First-principles data

Scandium replacing zirconium (Sc_Zr) (site 2 of 2) in Lu4Zr3O12 in P-1 (1 in every 6 substituted) was studied in r2SCAN meta-GGA, where its lattice constant a equals 6.269 Å, its lattice constant b equals 6.276 Å, its lattice constant c equals 6.404 Å, its mean distance from the doped site to its 6 nearest neighbours equals 2.143 Å and its change in volume per atom equals -0.549 %.
Within r2SCAN meta-GGA, Ti4C3Sb in P63/mmc is found to have a lattice constant a of 3.148 Å and a lattice constant c of 23.24 Å.
MgSc2Ni in P4/mmm was studied in r2SCAN meta-GGA, where its lattice constant a equals 3.167 Å and its lattice constant c equals 7.866 Å.
Within r2SCAN+D3(BJ), tellurium replacing selenium (Te_Se) (site 4 of 4) in W3MoSe8 in P-6m2 (1 in every 24 substituted) is found to have a lattice constant a of 3.309 Å, a lattice constant c of 26.25 Å, a mean distance from the doped site to its 3 nearest neighbours of 2.704 Å and a change in volume per atom of 1.061 %.
HfZr3Ti4N8 in R3m was studied in r2SCAN meta-GGA, where its lattice constant a equals 3.122 Å and its lattice constant c equals 61.02 Å.
Ga substituting for Mo (site 2 of 2) in Zn3Mo2O9 in P21/m (1 in 4) was studied in r2SCAN meta-GGA, where its lattice constant a equals 7.674 Å, its lattice constant b equals 7.043 Å, its lattice constant c equals 8.299 Å, its mean distance from the doped site to its 4 nearest neighbours equals 1.842 Å and its change in volume per atom equals -2.103 %.
Tin replacing aluminum (Sn_Al) (8-fold site) in NbRh2Al3 in P4/mmm (1 in every 12 substituted) was studied in r2SCAN meta-GGA, where its lattice constant a equals 2.970 Å, its lattice constant c equals 9.985 Å, its mean distance from the doped site to its 8 nearest neighbours equals 2.644 Å and its change in volume per atom equals 2.288 %.
Y2IrNiAl in Imm2 was studied in r2SCAN meta-GGA, where its lattice constant a equals 4.147 Å, its lattice constant b equals 8.464 Å and its lattice constant c equals 5.540 Å.
Within r2SCAN meta-GGA, La2Pt4ZnGa3 in P-4m2 is found to have a lattice constant a of 4.277 Å and a lattice constant c of 10.62 Å.
Phosphorus replacing tellurium (P_Te) in CuInSTe in Cc (1 in every 8 substituted) was studied in r2SCAN meta-GGA, where its lattice constant a equals 8.238 Å, its lattice constant b equals 8.240 Å, its lattice constant c equals 7.162 Å, its mean distance from the doped site to its 4 nearest neighbours equals 2.388 Å and its change in volume per atom equals -2.168 %.
Lithium replacing tin (Li_Sn) in Ti2Sn in P6_3/mmc (1 in every 12 substituted) was studied in r2SCAN meta-GGA, where its lattice constant a equals 4.710 Å, its lattice constant c equals 5.631 Å, its mean distance from the doped site to its 11 nearest neighbours equals 2.892 Å and its change in volume per atom equals -0.622 %.
Within rVV10, chlorine replacing sulfur (Cl_S) (site 2 of 3) in TiMn2S6 in P-3m1 (1 in every 24 substituted) is found to have a lattice constant a of 3.399 Å, a lattice constant c of 16.82 Å, a mean distance from the doped site to its 3 nearest neighbours of 2.468 Å and a change in volume per atom of 0.766 %.
Iridium replacing magnesium (Ir_Mg) in wurtzite MgTe (doped with 4.17% iridium) was studied in HSE06 hybrid DFT, where its lattice constant a equals 4.564 Å, its lattice constant c equals 7.437 Å, its mean distance from the doped site to its 4 nearest neighbours equals 2.668 Å and its change in volume per atom equals -0.704 %.
Lead replacing silicon (Pb_Si) in wurtzite-stannite MgCu2SiSe4 (1 in every 4 substituted) was studied in HSE06 hybrid DFT, where its lattice constant a equals 8.059 Å, its lattice constant b equals 6.912 Å, its lattice constant c equals 6.596 Å, its mean distance from the doped site to its 4 nearest neighbours equals 2.628 Å and its change in volume per atom equals 2.975 %.
Within r2SCAN meta-GGA, GeSi7C7Sn in Pmm2 is found to have a lattice constant a of 3.136 Å, a lattice constant b of 6.622 Å and a lattice constant c of 9.201 Å.
Within r2SCAN meta-GGA, MnNiS4 in Imma (remark: not the ground state) is found to have a lattice constant a of 6.707 Å, a lattice constant b of 6.754 Å and a lattice constant c of 9.468 Å.
Arsenic replacing titanium (As_Ti) in Ti2Ag in I4/mmm (1 in every 18 substituted) was studied in r2SCAN meta-GGA, where its lattice constant a equals 2.876 Å, its lattice constant c equals 12.33 Å, its mean distance from the doped site to its 12 nearest neighbours equals 2.895 Å and its change in volume per atom equals -0.492 %.
Within HSE06 hybrid DFT, rhenium replacing germanium (Re_Ge) in β-Ge3N4 (1 in every 18 substituted) is found to have a lattice constant a of 8.013 Å, a lattice constant c of 3.099 Å, a mean distance from the doped site to its 4 nearest neighbours of 1.945 Å and a change in volume per atom of 0.751 %.
Within DFT (PBEsol), L10 NiFe in P4/mmm is found to have a lattice constant a of 2.474 Å and a lattice constant c of 3.524 Å. As measured, it has a = 2.533, c = 3.582 Å (tetrataenite, X-ray diffraction).
Within r2SCAN meta-GGA, La2Co3NiSi4 in C222 is found to have a lattice constant a of 5.745 Å, a lattice constant b of 5.755 Å and a lattice constant c of 9.835 Å.
Si3C in P-6m2 was studied in r2SCAN meta-GGA, where its lattice constant a equals 3.426 Å and its lattice constant c equals 11.96 Å.
AgGaTe2 in I-42d was studied in r2SCAN meta-GGA, where its lattice constant a equals 6.363 Å and its lattice constant c equals 12.12 Å. Experiment gives it a = 6.301, c = 11.96 Å (chalcopyrite, 298 K).
Hf substituting for Ta (site 2 of 2) in 6R-TaSe2 in R3m (5.56% Hf) was studied in r2SCAN+rVV10, where its lattice constant a equals 3.482 Å, its lattice constant c equals 37.98 Å, its mean distance from the doped site to its 6 nearest neighbours equals 2.647 Å and its change in volume per atom equals 0.779 %.
Within r2SCAN+D3(BJ), BS2 in P2_1/c is found to have a lattice constant a of 6.813 Å, a lattice constant b of 10.54 Å, a lattice constant c of 7.710 Å and a β of the conventional cell of 117.6 °.
Within r2SCAN meta-GGA, Ti substituting for Zr in Zr2C in P-3m1 (5.56% Ti) is found to have a lattice constant a of 3.316 Å, a lattice constant c of 5.433 Å, a mean distance from the doped site to its 3 nearest neighbours of 2.171 Å and a change in volume per atom of -1.283 %.
Within r2SCAN meta-GGA, Sn substituting for Cu in CuO in P42/mmc (1 in 16) is found to have a lattice constant a of 2.921 Å, a lattice constant c of 5.184 Å, a mean distance from the doped site to its 4 nearest neighbours of 2.075 Å and a change in volume per atom of 3.029 %.
Within r2SCAN meta-GGA, selenium replacing antimony (Se_Sb) in B2PSb in R3m (1 in every 7 substituted) is found to have a lattice constant a of 3.430 Å, a lattice constant c of 17.20 Å, a mean distance from the doped site to its 4 nearest neighbours of 2.174 Å and a change in volume per atom of -1.548 %.
PdNi3B2 in Fmm2 was studied in r2SCAN meta-GGA, where its lattice constant a equals 4.389 Å, its lattice constant b equals 7.208 Å and its lattice constant c equals 7.115 Å.
Within r2SCAN meta-GGA, TiGa13Al2As16 in R3 is found to have a lattice constant a of 9.899 Å and a lattice constant c of 23.97 Å.
Within r2SCAN meta-GGA, Hg8STe7 in Fmm2 is found to have a lattice constant a of 9.182 Å, a lattice constant b of 18.36 Å and a lattice constant c of 12.97 Å.
Within DFT (PBEsol), AgCu2GaS4 in Fmm2 is found to have a lattice constant a of 7.607 Å, a lattice constant b of 7.608 Å, a lattice constant c of 10.38 Å, a density of 4.787 g/cm³, a mean distance to the nearest neighbour of 2.277 Å and a mean distance from Ag to its 4 nearest neighbours of 2.438 Å.
Within r2SCAN meta-GGA, Ge substituting for N (site 2 of 2) in IrN2 in P21/c (1 in 32) is found to have a lattice constant a of 4.888 Å, a lattice constant b of 4.949 Å, a lattice constant c of 4.924 Å, a mean distance from the doped site to its nearest neighbour of 1.771 Å and a change in volume per atom of 3.024 %.